| formula | symmetry | case | functional | remark | result |
|---|---|---|---|---|---|
| gaseous GaCl2(NEt2) | - | name: dichloro(diethylamido)gallium | ωB97M-V//ωB97X-D3(BJ) | not checked against measurements | adiabatic ionization energy 8.08 eV; adiabatic electron affinity 1.18 eV; anion vertical detachment energy 2.37 eV |
| silicon | - | complex formed by substitutional C and substitutional S (C_Si–S_Si), charge +1, spin 1/2, about C3v symmetry, nucleus: Si with 1 C at 1.91 Å and 3 Si at 2.37 to 2.41 Å, 1.91 Å from the atom with the most spin, mean of 3 alike | HSE06 | sensitive to the k-mesh; rough, as it's sensitive to the k-mesh; the isotropic part lacks core polarization | principal ²⁹Si hyperfine value (smallest in size) 31.7 MHz; principal ²⁹Si hyperfine value (middle in size) 32.7 MHz; principal ²⁹Si hyperfine value (largest in size) 34.7 MHz |
| 4H-silicon carbide | - | Ca substitutional on Si (Ca_Si), quasi-cubic Si site, spin moment 1 μB in charge state +1 and 2 μB in charge state 0 | DD-r²SCAN | the spin is unsure; may be a broken-symmetry spin state | transition level above valence band (+1/0) 0.77 eV; transition level below conduction band (+1/0) 2.74 eV |
| clean Pt(111) | - | surface Pt atom (bonded to 9 Pt, and to C of the adsorbate; 0.1 Å above the adsorbate-free surface's top heavy atom) beside the adsorbed product of the step RuCp2 → C10H9Ru* + H* (RuCp2 dissociates at a C-H bond of a ring), at a coverage of 0.94/nm² | r²SCAN ΔSCF on r²SCAN+rVV10 geometries | its lab check passed, but had no case like this; the program warned about the relaxation's electronic state; the product may have lower forms | core-level Pt 4f7/2 binding energy (from the Fermi level, calibrated to one measured line) 71.87 eV; core-level Pt 4f7/2 binding-energy shift (relative to the substrate's own line) 0.81 eV; initial-state part of the Pt 4f7/2 shift (relative to the substrate's own line) 0.37 eV; final-state (screening) part of the Pt 4f7/2 shift (relative to the substrate's own line) 0.44 eV |
| In dangling bond with two P and one O back bonds near the interface between Al₂O₃ and In-terminated InP(001) | - | 0.4 Å into the InP from interface 2, the lower cation-terminated (001) face of InP against Al2O3, total charge 0, reaction: In• + H2O → In-OH + H | r²SCAN+rVV10 | one path at one site in one model; the released atom ends up bonded, not free; not checked against measurements | energy of the transition state relative to the neutral dangling bond alone and H2O in the gas 0.51 eV |
| monoclinic HfO2 | P21/c | C on O's site next to F on O's site, charge +2, spin 1/2, on the O site with 3 Hf at a mean 2.08 Å and the O site with 3 Hf at a mean 2.08 Å, about C1 symmetry, nucleus: O with 3 Hf at 2.05 to 2.13 Å, 2.77 Å from the atom with the most spin | r²SCAN on HSE06 geometries | - | net spin on the atom (in its Voronoi cell) 0.027 electrons |
| α-quartz silica | P3₂21, trigonal | Hg substitutional on Si (Hg_Si), N↑ − N↓ equivalent to 1 μB at q = -1 and 0 μB at q = -2, higher-lying local minimum at q = -2 | HSE06 | such values missed their lab check | emission width at 0 K (electron capture at charge -1) 0.55 eV; emission width at 0 K (hole capture at charge -2) 0.56 eV |
| the reaction CHCHCCH2O* → CCHCCH2O* + H* on Ru(10-11) | - | - | r²SCAN+rVV10//rev-vdW-DF2 | not checked against measurements | reaction energy (each species adsorbed separately) -0.23 eV |
| gaseous Pt(PF3)4 | - | at 10 Pa with 100 Pa N₂ as the bath gas | unimolecular rate theory on r²SCAN-D4//PBE0-D3(BJ) | the same calculation in ωB97M-V missed its lab check on main-group rates | log10 of an upper bound on the total one-step unimolecular decomposition rate in s⁻¹ (100 °C) 3.6; log10 of an upper bound on the total one-step unimolecular decomposition rate in s⁻¹ (200 °C) 5.9; log10 of an upper bound on the total one-step unimolecular decomposition rate in s⁻¹ (300 °C) 6.5; log10 of an upper bound on the total one-step unimolecular decomposition rate in s⁻¹ (400 °C) 6.7 |
| the reaction HCOO* → HCO* + O* on W(110) | - | - | harmonic transition-state theory on r²SCAN+rVV10//rev-vdW-DF2 | the same calculation in rev-vdW-DF2 missed its lab check on barriers; the saddle has no imaginary mode on a rigid slab; the saddle is mainly another motion than the bond's breaking | log10 of the forward rate constant in s⁻¹ (200 °C) 10.6; log10 of the forward rate constant in s⁻¹ (300 °C) 11.0; log10 of the forward rate constant in s⁻¹ (400 °C) 11.3; log10 of the backward rate constant in s⁻¹ (300 °C, per site at unit coverages) -5.7 |
| amorphous InGaZnO4 of low density (5.53 g/cm³) | - | O atom (neighbours Zn at 2.00 Å (which has 4 O), Zn at 2.06 Å (5 O), Zn at 2.12 Å (4 O), In at 2.17 Å (6 O); 3.56 Å from the defect) at an O vacancy holding one H (charge 0; as H on metal; the missing O was bonded to 1 In, 1 Ga and 2 Zn; nearest metals Ga at 1.9 Å, Zn at 2.0 Å, In at 2.2 Å, Zn at 2.7 Å and Ga at 3.5 Å) | HSE06 on r²SCAN geometries | a learned potential made the glass; it may ionize in a larger cell; this form is never the stable one in HSE06 | net s spin on the atom (in its PAW sphere) 0.011 electrons; net p spin on the atom (in its PAW sphere) 0.046 electrons |
| titanium tribromide | R3̄, rhombohedral | - | r²SCAN+rVV10//rev-vdW-DF2 | has imaginary modes; open d shells are described poorly without a U; only collinear orders in a small cell were searched | net magnetic moment per formula unit 1 μB; largest atomic moment 0.93 μB |